First-principles data

According to r2SCAN, the tetragonal tungsten bronze Ba3Ta5O15(110) surface (top layer half a plane of Ba, then O) has a surface energy of 1.29 J/m².